First-principles data

| formula | space group | theory | calculated band gap E_g [eV] |
|---|---|---|---|
| Ca2Ta2O6F | Fd-3m | HSE06 | 0.00 |